First-principles data

compound & space group & theory & result \\
\hline
WO3 & P63cm & DFT-r2SCAN & 5d orbital population per W atom (occupied states) 3.0; mean energy of the filled tungsten 5d states measured from the valence band edge -4.39 eV; 2p orbital population per O atom (occupied states) 4.8; mean energy of the filled oxygen 2p states measured from the valence band edge -2.74 eV \\
monoclinic CaMnTiP3O12 & Cc & r²SCAN+U & pressure derivative of the band gap -0.2 meV/GPa; calculated band gap volume deformation potential 0.03 eV; calculated slope of the minimum direct gap vs. ln(V/V0) 0.03 eV; d(log moment)/d(log volume) 0.17; bulk modulus (K) 129 GPa \\
tetragonal tantalum cobalt boride Ta3Co5B2 & P4/mbm & DFT-r2SCAN & 11 component of the elastic stiffness tensor in Voigt notation 416 GPa; 12 component of the elastic stiffness tensor in Voigt notation 149 GPa; 13 component of the elastic stiffness tensor in Voigt notation 203 GPa; 33 component of the elastic stiffness tensor in Voigt notation 396 GPa; 44 component of the elastic stiffness tensor in Voigt notation 183 GPa; 66 component of the elastic stiffness tensor in Voigt notation 134 GPa \\
triclinic C30H10Eu4O26 & P-1 & DFT-HSE06 & calculated smallest direct gap 2.18 eV \\
NaCeOsH6 & F-43m & DFT-r2SCAN & 5d orbital population per Ce atom (occupied states) 1.8; mean energy of the filled cerium 5d states measured from the valence band edge -3.94 eV; 4f orbital population per Ce atom (occupied states) 1.2; mean energy of the filled cerium 4f states measured from the valence band edge -0.29 eV; 5d orbital population per Os atom (occupied states) 7.2; mean energy of the filled osmium 5d states measured from the valence band edge -2.72 eV \\
monoclinic Ti6CP2 & C2/m & DFT-r2SCAN & colour parameter L* 76; redness (a*) 0.00; b* 3; chroma C* 3 \\
tetragonal cesium gold bromide Cs2AuBr5 & I4mm & r²SCAN+rVV10 & hole effective mass in the ab plane 2.5 m_e; effective hole mass along the crystallographic c axis 2.3 m_e \\
monoclinic Mn2La2Si2C & C2/m & DFT-r2SCAN & magnitude of CQ(Mn) 19.0 MHz; highest nuclear quadrupole resonance frequency of manganese 5.12 MHz; Vzz at the Si nucleus 3.92 ×10²¹ V/m²; silicon electric field gradient (EFG) asymmetry parameter 0.20; Vzz at the C nucleus -2.95 ×10²¹ V/m²; carbon electric field gradient (EFG) asymmetry parameter 0.04 \\
tetragonal barium ruthenium iridium boride BaRuIrB2 & I-4m2 & DFT-r2SCAN & Ba-5d N(EF) per eV per Ba atom 0.79; Ru-4d N(EF) per eV per Ru atom 0.69; Ir-5d N(EF) per eV per Ir atom 0.34; B-2p N(EF) per eV per B atom 0.30 \\
rhombohedral rubidium manganese plutonium chloride RbMn2PuCl8 & R32 & r²SCAN+U+rVV10 shifted to the HSE06 gap & zero-frequency electronic refractive index 1.68; ε∞ 2.83; index of refraction at 589 nm 1.70; long-wavelength birefringence 0.029; birefringence at 589 nm 0.031; Abbe coefficient 45 \\
orthorhombic RbC2N2I3 & Pmmn & r²SCAN+rVV10 & n-type DOS effective mass 2.2 m_e; CB effective density of states at 300 K 8.2e+19 cm^-3; energy difference between the first and second conduction bands 0.18 eV; effective mass of holes 2.8 m_e; hole density-of-states effective mass 7.3 m_e; 300 K effective density of valence-band states NV 4.9e+20 cm^-3 \\
rhombohedral Ag2MnB2O6 & R-3 & r²SCAN+U & hull distance 45 meV per atom; theoretical density 5.57 g/cm^3 \\